Calculated properties

compound	symmetry	case	functional	formation energy [eV/atom]	measured
tetragonal Al1 Ru1 Sc1	I4mm	-	r2SCAN	-0.69	-
monoclinic VReOF$_5$·4H$_2$O	P2$_1$	-	r²SCAN+U+rVV10	-1.69	-
orthorhombic Ca2 Mg1	Pnma	non-spin-polarized	r²SCAN+rVV10	-0.04	-
monoclinic Cu1 Nb2 Si2	C2/m	-	r2SCAN	-0.52	-
chalcopyrite lithium indium diselenide	-	-	r2SCAN	-1.05	-
orthorhombic Al2 O5 Si1	Cmcm	-	r2SCAN	-3.10	Al2 O5 Si1 (sillimanite, Pnma): formation enthalpy -2587.8 kJ/mol, or -3.3526 eV/atom (298 K)
orthorhombic Hf3 Sc1 Si4	Pmm2	-	r2SCAN	-0.85	-
orthorhombic Ca2 O4 Zr1	Pbca	-	r2SCAN	-3.45	-
Eu	Cmme	-	r²SCAN+rVV10	0.00	-
hexagonal B1 Pt2 Tm1	P6$_2$22	-	r2SCAN	-1.13	-
BiInTe	Pnma	-	r²SCANh	-0.36	-
LiHfNi4	F-43m	-	r²SCAN+rVV10	-0.31	-